We ran an optimally tuned hybrid with spin-orbit coupling on KLaCu2Sb2S6 (Pmn21) and found that its theoretical band gap E_g is 1.86 eV.

We ran r2SCAN on Sr2SnGeO6 (I4/m) and found that its theoretical band gap E_g is 2.01 eV.

When CsScO2 (P63/mmc) is calculated with HSE06, the theoretical band gap E_g is 3.82 eV.

We ran HSE06 on Cs2DyLuSe2S2 (Pm) (remark: 4f levels left out) and found that its theoretical band gap E_g is 2.65 eV.

We ran HSE06 on Rb8AuMo8Sb7O48 (C2) and found that its theoretical band gap E_g is 2.88 eV.

We ran HSE06 on Li4NiSn4O12 (C2/m) and found that its theoretical band gap E_g is 2.89 eV.

We ran HSE06 on CuGaSiTe4 (I-4) and found that its theoretical band gap E_g is 1.65 eV.

We ran HSE06 on TlGaO2 (R-3m) and found that its theoretical band gap E_g is 0.33 eV.

When rutile hafnia (P42/mnm) is calculated with HSE06, the theoretical band gap E_g is 5.64 eV. As measured, HfO2 (phase not stated) has a band gap of 5.8 eV.

When ordered Hg0.5Zn0.5Sn0.5Ge0.5P2 (I-4) is calculated with r2SCAN+rVV10, the theoretical band gap E_g is 0.96 eV.

When CaSb2O4 (P42/mbc) is calculated with HSE06, the theoretical band gap E_g is 3.60 eV.

We ran r2SCANh on Sr3EuSn12O16 (P-6) and found that its theoretical band gap E_g is 1.26 eV.

When mercury ferrite (Fd-3m) is calculated with HSE06, the theoretical band gap E_g is 2.44 eV.

We ran HSE06 on ordered WTe1.5Se0.5 (Pm) and found that its theoretical band gap E_g is 0.00 eV.

We ran r2SCAN on K2SiO3 (Cmce) and found that its theoretical band gap E_g is 5.03 eV.

When Cd2Zn2PSeSBr (Pc) is calculated with DD-r2SCANH with spin-orbit coupling, the theoretical band gap E_g is 2.59 eV.